formula  space group  case  functional  remark  result
W  Im-3m  interstitial He, most stable site, He next to 4 W  DFT (r2SCAN)  -  q_Bader(He) -0.21 e; He Bader volume 3.2 Å³
dissociative electron attachment to gas-phase ZrCl2I yielding ZrClI⁻ + Cl  -  -  ωB97M-V//ωB97X-D3(BJ)  not checked against measurements; a ground state's spin is unsure  minimum energy thermochemically required for the reaction at 0 K 3.58 eV
SiCl* + H* → HCl* + Si* on Cu(111)  -  -  r2SCAN+rVV10//rev-vdW-DF2  the same calculation in rev-vdW-DF2 missed its lab check; only an estimate, as no saddle converged  E_a relative to separately adsorbed reactants 1.70 eV
clean germanium (001) surface with a 2×1 reconstruction  -  reaction SnH4(g) → SnH3* + H* (dissociative adsorption) at neighbouring atoms of two dimers in one row (bare Ge and bare Ge), 2.56 nm² cell  r2SCAN+rVV10  -  d_Sn-Ge (new bond, final state) 2.61 Å; d_H-Ge (new bond, final state) 1.55 Å